First-principles data

Crystal & System & Method & Remark & Result \\
\hline
the gas-phase reaction SnCl3(NH2) → SnCl2(NH2) + Cl & - & ωB97M(2)//PBE0-D3(BJ) & - & bond strength as the dissociation enthalpy at T = 298 K 356.2 kJ/mol \\
the gas-phase reaction InEt2 → InEt + Et & - & ωB97M(2)//PBE0-D3(BJ) & not checked against measurements & bond strength as the dissociation enthalpy at T = 298 K 95.8 kJ/mol \\
gas-phase reaction ZnCp2 → ZnCp + Cp & - & CCSD(T)//PBE0-D3(BJ) & not checked against measurements & bond strength as the dissociation enthalpy at T = 298 K 264.4 kJ/mol \\
gas-phase reaction BiMe2Ph → BiMe2 + Ph & - & ωB97M(2)//PBE0-D3(BJ) & not checked against measurements & bond strength as the dissociation enthalpy at T = 298 K 264.8 kJ/mol \\
gas-phase reaction Cr(CO)5(NCMe) → Cr(CO)4(NCMe) + CO & NCMe: acetonitrile & CCSD(T)//PBE0-D3(BJ) & the program warned about an electronic state & bond strength as the dissociation enthalpy at T = 298 K 153.9 kJ/mol \\
gas-phase reaction NbCl5(NMe3) → NbCl5 + NMe3 & - & CCSD(T)//PBE0-D3(BJ) & not checked against measurements & bond strength as the dissociation enthalpy at T = 298 K 102.2 kJ/mol \\
gas-phase reaction CuCl(NH3) → CuCl + NH3 & - & ωB97M-V//PBE0-D3(BJ) & this method missed its lab check & bond strength as the dissociation enthalpy at T = 298 K 167.3 kJ/mol; G(products) − G(reactants) at 298 K and 1 bar 126 kJ/mol; G(products) − G(reactants) at 500 K and 1 bar 98 kJ/mol; G(products) − G(reactants) at 700 K and 1 bar 70 kJ/mol \\
gas-phase reaction Fe(CO)4(SMe2) → Fe(CO)3(SMe2) + CO & - & PBE0-D3(BJ) & this method missed its lab check; a ground state's spin is unsure & bond strength as the dissociation enthalpy at T = 298 K 135.5 kJ/mol; ΔS_rxn at 298 K and 1 bar 198 J/(mol K) \\
gas-phase reaction Co(CO)2(NO)(SMe2) → Co(CO)(NO)(SMe2) + CO & - & PBE0-D3(BJ) & this method missed its lab check; the functionals disagree widely & bond strength as the dissociation enthalpy at T = 298 K 133.3 kJ/mol; ΔS_rxn at 298 K and 1 bar 158 J/(mol K) \\
the gas-phase reaction GaMe3(NMe3) → GaMe3 + NMe3 & - & ωB97M(2)//PBE0-D3(BJ) & this method missed its lab check & bond strength as the dissociation enthalpy at T = 298 K 89.9 kJ/mol \\
gas-phase reaction BMe3(NMe3) → BMe3 + NMe3 & - & r2SCAN-D4//PBE0-D3(BJ) & this method missed its lab check & bond strength as the dissociation enthalpy at T = 298 K 63.8 kJ/mol \\
the gas-phase reaction Zr(CH2tBu)(NMe2)3 → Zr(NMe2)3 + CH2tBu & - & CCSD(T)//PBE0-D3(BJ) & not checked against measurements & bond strength as the dissociation enthalpy at T = 298 K 296.8 kJ/mol \\